First-principles data

Hf2PdAg3 (space group P4mm); PET-OMAD-S (machine-learned potential); bulk modulus B 136 GPa
ordered SnSi0.5Ge0.5Se3 (space group #4); rVV10; bulk modulus B 25 GPa
Cd3HgZn2Te6 (space group #156); HISS+SOC; bulk modulus B 45 GPa
In2AlPAs2 (space group Cm); PET-OMAD-S (machine-learned potential); bulk modulus B 62 GPa
AgCuAl6 (space group #123); PBEsol; bulk modulus B 96 GPa
InGa5TlSb7 (space group #160); PBEsol; bulk modulus B 47 GPa
HfPdGe (space group #62); PET-OMAD-S (machine-learned potential); bulk modulus B 154 GPa
ordered Mg0.75Cd0.25S0.25Te0.75 (space group #160); PBEsol+D3(BJ); bulk modulus B 43 GPa
Ca4N2BrI (space group R-3m); PET-MAD-S 1.6 (machine-learned potential); bulk modulus B 55 GPa
K2MgSnTe4 (space group #121); PET-OMAD-S (machine-learned potential); bulk modulus B 21 GPa
CdGa2GeAs4 (space group #121); MACE-MPA-0 (machine-learned potential); bulk modulus B 55 GPa
BaCdSnO4 (space group #26); PBEsol; bulk modulus B 82 GPa
PtPd (space group #59); PBEsol; bulk modulus B 248 GPa
MgZnAl (space group #189); PBEsol; bulk modulus B 66 GPa
Ba4Po3Te (space group #221); optPBE-vdW; bulk modulus B 27 GPa
Lu2GeMoO8 (space group #82); PBEsol; bulk modulus B 162 GPa
W2Mo2Ir3Pt (space group #35); PBEsol; bulk modulus B 344 GPa
AgAl5 (space group #12); PBEsol; bulk modulus B 90 GPa
Cd3ZnTe4 (space group R3m); PET-MAD-S 1.6+D3(BJ) (machine-learned potential); bulk modulus B 42 GPa
Cd2Ge2PSbAs2 (space group C2); PBEsol; bulk modulus B 59 GPa
ScTaMo4 (space group F-43m); PET-MAD-S 1.6 (machine-learned potential); bulk modulus B 158 GPa
ordered BaSe0.5Te0.5 (space group #166); PBEsol; bulk modulus B 36 GPa
RhCu5 (space group #65); HSE12s; bulk modulus B 138 GPa
Li2AgPS4 (space group #121); PBEsol; bulk modulus B 43 GPa
ordered Mg0.25Zn0.75Se0.75Te0.25 (space group #156); PBEsol; bulk modulus B 55 GPa
Sn4S5Te3 (space group P3m1); rVV10; bulk modulus B 33 GPa
WTiSiGe (space group #25); PET-OMAD-S (machine-learned potential); bulk modulus B 171 GPa
ordered ZnIn0.5Al1.5O4 (space group #166); PBEsol; bulk modulus B 181 GPa
CaZnAl (space group #74); PBEsol; bulk modulus B 57 GPa
zincblende MgTe; r2SCAN; bulk modulus B 38 GPa
La4Sb2S3 (space group P-3m1); PET-OMAD-S+D3(BJ) (machine-learned potential); bulk modulus B 52 GPa
Sc2AgSn (space group #225); PET-OMat-S (machine-learned potential); bulk modulus B 75 GPa